Computed values

When the reaction N-H* + Ru(EtCp)(dmpd) → N-Ru(dmpd)* + EtCpH (Ru(EtCp)(dmpd) = (2,4-dimethylpentadienyl)(ethylcyclopentadienyl)ruthenium) at a full inhibitor layer of acetylacetone (enol) (bound by Hacac + NH2* → C5H7O2* + NH3; 3.4 per nm²) on amorphous Si3N4 with 4.3 NH2 and 4.3 NH per nm² (1.16 nm² cell, gas at 10 Pa) is calculated with transition-state theory on rev-vdW-DF2//r2SCAN+rVV10 (remark: not checked against measurements; from a constrained structure, not a true saddle; its edge-sharing tetrahedra may be unusually reactive; one patch of a glass that a learned potential made; the final products' energy is unknown; the slab has a lower form; with estimated vibrations), the log10 of the net rate per site in s⁻¹, ignoring competing reactions (150 °C) is -106.6, the log10 of the net rate per site in s⁻¹, ignoring competing reactions (250 °C) is -86.7 and the log10 of the net rate per site in s⁻¹, ignoring competing reactions (350 °C) is -73.2.
When the reaction O-H* + HfCl4 → O-HfCl3* + HCl at a full inhibitor layer of 1,3-diisopropylimidazol-2-ylidene (bound by IiPr + H* → C9H17N2*; 0.7 per nm²) on OH-terminated amorphous SiO2 (4.1 OH nm⁻²) (1.45 nm² cell, gas at 10 Pa) is calculated with transition-state theory on ωB97M-V//r2SCAN+rVV10 (remark: not checked against measurements; one patch of a glass that a learned potential made; the slab has a lower form; with estimated vibrations), the log10 of the net rate per site in s⁻¹, ignoring competing reactions (150 °C) is -1.6, the log10 of the net rate per site in s⁻¹, ignoring competing reactions (250 °C) is 1.2 and the log10 of the net rate per site in s⁻¹, ignoring competing reactions (350 °C) is 3.1.
We ran transition-state theory on optB88-vdW//r2SCAN+rVV10 on the reaction Mo(NMe2)4 → Mo(NMe2)3* + NMe2* (Mo(NMe2)4 = tetrakis(dimethylamido)molybdenum) on bare Ru(0001) (1.01 nm² cell, gas at 10 Pa) (remark: r2SCAN+rVV10 missed its lab check on sticking probabilities; a structure isn't fully relaxed; crowded by its periodic images; the path was followed in a higher electronic state; with estimated vibrations) and found that its log10 of the net rate per site in s⁻¹, ignoring competing reactions (150 °C) is 4.2, its log10 of the net rate per site in s⁻¹, ignoring competing reactions (250 °C) is 4.1, its log10 of the net rate per site in s⁻¹, ignoring competing reactions (350 °C) is 4.1 and its log10 of the net rate per site in s⁻¹, ignoring competing reactions (450 °C) is 4.1.
We ran transition-state theory on rev-vdW-DF2//r2SCAN+rVV10 on the reaction MoCl5 → MoCl4* + Cl* at a full inhibitor layer of 1,2,4-triazole (bound by triazole → C2H2N3* + ½ H2; 5.6 per nm²) on clean TiN(100) (1.78 nm² cell, gas at 10 Pa) (remark: not checked against measurements; its electronic state is in doubt; the product can fall back, so it assumes a further step that takes 1 s; with estimated vibrations) and found that its log10 of the net rate per site in s⁻¹, ignoring competing reactions (250 °C) is -9.7, its log10 of the net rate per site in s⁻¹, ignoring competing reactions (400 °C) is -9.0 and its log10 of the net rate per site in s⁻¹, ignoring competing reactions (550 °C) is -10.0.
We ran transition-state theory on ωB97M-V//r2SCAN+rVV10 on the reaction C11H19O2* + H* → Hthd at a full inhibitor layer of 2,2,6,6-tetramethyl-3,5-heptanedione (enol) (bound by Hthd + OH* → C11H19O2* + H2O; 1.8 per nm²) on OH-terminated amorphous Al2O3 (7.2 OH nm⁻²) (1.11 nm² cell) (remark: r2SCAN+rVV10 missed its lab check on layers' densities and losses; crowded by its periodic images; one patch of a glass that a learned potential made; the slab has a lower form) and found that its log10 of the net rate per site in s⁻¹, ignoring competing reactions (150 °C) is -16.2, its log10 of the net rate per site in s⁻¹, ignoring competing reactions (250 °C) is -9.5, its log10 of the net rate per site in s⁻¹, ignoring competing reactions (350 °C) is -5.0 and its log10 of the net rate per site in s⁻¹, ignoring competing reactions (450 °C) is -1.8.
We ran transition-state theory on rev-vdW-DF2//r2SCAN+rVV10 on the reaction Hf(MeCp)2Me(OMe) → Hf(MeCp)2(OMe)* + Me* (Hf(MeCp)2Me(OMe) = methoxo(methyl)bis(methylcyclopentadienyl)hafnium) at a full inhibitor layer of butylphosphonic acid (bound by BuPO3H2 → PC4H10O3* + ½ H2; 5.4 per nm²) on clean W(110) surface (1.48 nm² cell, gas at 10 Pa) (remark: not checked against measurements; a surface atom is drawn up, over an unknown barrier; from a constrained structure, not a true saddle; its electronic state is in doubt; the final products' energy is unknown; the inhibitors move aside, over an unknown barrier; with estimated vibrations) and found that its log10 of the net rate per site in s⁻¹, ignoring competing reactions (150 °C) is -141.7, its log10 of the net rate per site in s⁻¹, ignoring competing reactions (250 °C) is -115.6 and its log10 of the net rate per site in s⁻¹, ignoring competing reactions (350 °C) is -97.8.
We ran transition-state theory on optB88-vdW//r2SCAN+rVV10 on the reaction MoOCl4 → MoOCl3* + Cl* at a full inhibitor layer of acetic acid (bound by AcOH → C2H3O* + O* + ½ H2; 3.9 per nm²) on bare Mo(110) (1.54 nm² cell, gas at 10 Pa) (remark: not checked against measurements; from a constrained structure, not a true saddle; other bonds change too; with estimated vibrations) and found that its log10 of the net rate per site in s⁻¹, ignoring competing reactions (250 °C) is 4.2, its log10 of the net rate per site in s⁻¹, ignoring competing reactions (400 °C) is 4.1 and its log10 of the net rate per site in s⁻¹, ignoring competing reactions (550 °C) is 4.0.
When the reaction O-H* + HfCp2Me2 → O-Hf(C5H5)2Me* + CH4 (HfCp2Me2 = bis(cyclopentadienyl)dimethylhafnium) at a full inhibitor layer of acetic acid (bound by AcOH + OH* → C2H3O2* + H2O; 6.7 per nm²), less one molecule per cell, on OH-terminated amorphous HfO2 (6.7 OH nm⁻²) (1.19 nm² cell, gas at 10 Pa) is calculated with transition-state theory on r2SCAN+rVV10 (remark: not checked against measurements; a surface atom is drawn up, over an unknown barrier; an unconfirmed saddle; one patch of a glass that a learned potential made; with estimated vibrations), the log10 of the net rate per site in s⁻¹, ignoring competing reactions (150 °C) is -10.0, the log10 of the net rate per site in s⁻¹, ignoring competing reactions (250 °C) is -8.5 and the log10 of the net rate per site in s⁻¹, ignoring competing reactions (350 °C) is -7.5.
We ran transition-state theory on r2SCAN+rVV10 on the reaction Hf(MeCp)2Me(OMe) → Hf(MeCp)2(OMe)* + Me* (Hf(MeCp)2Me(OMe) = methoxo(methyl)bis(methylcyclopentadienyl)hafnium) at a full inhibitor layer of pyridine (bound by pyridine → C5H4N* + ½ H2; 4.7 per nm²), less one molecule per cell, on clean Cu(111) surface (1.48 nm² cell, gas at 10 Pa) (remark: not checked against measurements; a product has no bond to the surface, and might desorb; no saddle was found; the product can fall back, so it assumes a further step that takes 1 s; the products lie above the transition state; with estimated vibrations) and found that its log10 of the net rate per site in s⁻¹, ignoring competing reactions (150 °C) is -18.8, its log10 of the net rate per site in s⁻¹, ignoring competing reactions (250 °C) is -18.2 and its log10 of the net rate per site in s⁻¹, ignoring competing reactions (350 °C) is -17.7.